Simulation summary

| crystal | space group | theory | remark | energy of mixing ΔE_mix (reference states: CuGaO₂ and InGaO₂, both in space group R3̄m) [meV atom⁻¹] |
|---|---|---|---|---|
| InCu2Ga3O6 | C2/m | DFT (LDA) | doubtful: the cell and its end members may not have kept one structure | 85.78 |